* W2CoPt2Ni in P4mm, on the lattice of Fe2CoPt2Ni: PBEsol+DMFT calculated VBM–CBM gap 0.00 eV